Computed values

Formula & Case & Method & Remark & Result \\
\hline
gas-phase dissociative electron attachment e⁻ + CoCp(PMe3) → CoCp⁻ + PMe3 & - & r2SCAN-D4//ωB97X-D3(BJ) & not checked against measurements; a structure keeps a stray imaginary mode & thermochemical threshold at 0 K 1.30 eV \\
a free-standing (112) film of 7 cation layers cut from tetragonal (P42/nmc) Hf0.5Zr0.5O2 & indexed on a 3.6 × 3.6 × 5.2 Å cell, Hf and Zr in alternate planes, bare & PBEsol on r2SCAN+rVV10 geometries & not checked against measurements; it may have no barrier to the lower form; only metastable & E_surf (mean of both faces) 1.56 J/m2; absolute value of the vacuum-level discontinuity across the film 0.12 eV \\
amorphous In-Ga-Zn oxide (In:Ga:Zn = 10:1:1) & O atom (bonded to 2 In and 1 Ga; 3.52 Å from the defect) at interstitial H (charge -1; as a hydroxyl; nearest metals In at 2.5 Å, In at 2.7 Å, In at 2.8 Å, Ga at 2.8 Å and Ga at 2.9 Å) & DFT (r2SCAN) & not checked against measurements; a learned potential made the glass; it may ionize in a larger cell; metals trap two of the electrons, and in HSE06 such forms are almost never as stable as charge +1; without the cell's charged background, about 0.2 eV higher per unit of positive charge; with the core hole its sign may differ & O 1s BE shift (initial state only) vs. mean O BE of the defect-free film -0.68 eV; initial-state ΔBE(O 1s) vs. the same atom without the defect -0.36 eV \\
isolated nickel adatom on the (111) surface of iridium subjected to 1.5% tensile biaxial strain & - & RPBE & the same calculation in r2SCAN+rVV10 missed its lab check on metal adatoms; functionals disagree on its spin & energy change on adsorbing an isolated atom on the surface (negative if bound) -3.589 eV \\
reaction Al(CH3)2Cl* → Al(CH3)Cl* + CH3* on Al-terminated γ-TiAl(110) precovered with 17.5 Al per nm² & slab cell with a surface area of 1.37 nm² & harmonic transition-state theory on r2SCAN+rVV10//rev-vdW-DF2 & the same calculation in rev-vdW-DF2 missed its lab check on clean surfaces' barriers; the barrier may be too high, as the path starts above the reactants' lowest state; the slab's lower magnetic state isn't used; may be too fast, as any rise to the separated fragments isn't counted & log10 of the probability of reaction per surface impingement from the gas at 300 °C -0.2 \\
polar orthorhombic (Pca21) HfO2 with Ho on 18.8% of the cation sites and compensating vacancies on 4.69% of the O sites & no applied stress, random alloy modelled by one Hf26Ho6O61 SQS, single-domain, axis convention: 1 the longest axis, 3 parallel to P on the fluorite-referenced branch & hybrid DFT (HSE06) & not checked against measurements; the polar phase is strongly distorted & piezoelectric stress coefficient e33 -0.10 C/m2; piezoelectric stress coefficient e31 0.23 C/m2; piezoelectric stress coefficient e32 -0.13 C/m2; piezoelectric stress coefficient e15 0.22 C/m2; piezoelectric stress coefficient e24 0.60 C/m2 \\
one F adatom on unsupported puckered single-layer GeSe & - & hybrid DFT (HSE06) & not checked against measurements & E_form (neutral, from F2 gas) -2.31 eV \\
(Sc, Cl) co-doped rutile TiO2 with 1 Sc replacing Ti and 1 Cl replacing O in 16 formula units & lowest-energy configuration in the search, zero-stress geometry, symmetry Cm, a ≤ b along the parent rutile axes & DFT (LDA) & not checked against measurements; the rutile cell can't hold a distortion that may lower it; the cell is polar, so this may be a frozen ferroelectric's response; undoped rutile TiO2 comes out much too soft; includes local shifts around the defects & ionic polarization calculated from formal charges 17.0 μC/cm2 \\
AlN(10-10), with one OH on each top Al and one H on each top N & band of the symmetric Hf-N stretch of N bonded to two C and Hf (mixed with the rock of CH3 bonded to N; symmetric N-C stretch of CH3 bonded to N; one mode per cell) at the reacting site after the step O-H* + Hf(NMe2)4 → O-Hf(NMe2)3* + HNMe2, 0.9 nm² cell & DFT (PBEsol) & not checked against measurements; the product may have lower forms; rough, from few k-points & IIR per cell (in-plane, x + y) 21 km/mol \\
interstitial hydrogen close to the interface of amorphous Al2O3 with the (001) face of In2O3 in the bixbyite structure & interface 1, 2.3 Å deep in bixbyite In2O3, binds 1 O when in charge state +1 and 2 In when in charge state -1 & DFT (r2SCAN) & one site in one model; one charge is only metastable; the same calculation in HSE06 missed its lab check & position of the +1/0 defect level above the bixbyite In2O3 valence band maximum 4.38 eV \\
Al(CH3)2 adsorbed on Al-terminated RuAl(100) precovered with 2.5 Me-amd per nm² & 1.61 nm² cell, Me-amd: N,N'-dimethylacetamidinate & rev-vdW-DF2 & - & sum of net atomic Bader charges over the adsorbate 0.51 e; adsorption-induced work function shift Δφ 0.01 eV; highest harmonic vibrational frequency of the adsorbate 3052 cm⁻¹ \\
a-Al2SiO5 & reaction Al-O + HBr → Al-Br + H-O of one molecule with one Al-O bond, representative scissile bond of 1.81 Å, attacked Al center 4-fold coordinated by O, departing O 3-fold by Al, angled 110° and 115° from that bond & r2SCAN on r2SCAN+rVV10 geometries & not checked against measurements; a learned potential made the glass; the search is unsure in glasses with a metal & pre-reactive complex energy relative to the separated reactants (free molecule and empty glass) 2.23 eV \\
bare Au(111) & ordered monolayer of the alkyne C12H5F17 (R-C≡CH → RCC* + ½ H2, R = 1H,1H,2H,2H-perfluorodecyl), 2.29 molecules per nm², 1 per cell & r2SCAN+rVV10 on rev-vdW-DF2 geometries & this kind of calculation missed its lab check; such changes were mostly too negative; without the herringbone reconstruction & WF shift vs. uncoated substrate -0.61 eV \\
the transition state of the gas-phase ligand exchange Co(acac)2 + SiH2Cl2 → Co(acac)Cl + SiH2ClOC(CH3)(CHC(CH3)(O)) & quartet path; acac: acetylacetonate & ωB97X-D3(BJ) & - & magnitude of the imaginary wavenumber 69 cm⁻¹; Hirshfeld charge of the first reactant fragment 0.21 e; sum of atomic spin populations over the first reactant 2.93 \\
OH/H-terminated Si0.5Ge0.5(100) (OH on Si and H on Ge of each dimer, alternating sides along the row) & C atom (in C2H4; bonded to 2 H and C, and to Si of the surface) of reacted C2H4 (inserted into a surface Ge-Si bond), 0.82 nm⁻² coverage & PBEsol ΔSCF on r2SCAN+rVV10 geometries & not checked against measurements; one random arrangement of the alloy; other products may be lower & C 1s XPS chemical shift referenced to the C atom bonded to C and 2 H in the free C2H4 molecule -2.44 eV \\
HCN adsorbate on the Al3Sc(111) slab with mixed Al–Sc termination and a pre-existing N adlayer of 12.1 atoms/nm² & slab cell with a surface area of 1.16 nm² & rev-vdW-DF2 & this method missed its lab check on clean surfaces; the surface itself rearranges; the layer has a lower arrangement that the search missed; may include a further rebuilding of the surface & binding energy to the surface (negative if bound) -3.17 eV; change in adsorption energy relative to the clean surface (positive = weaker binding) -1.43 eV \\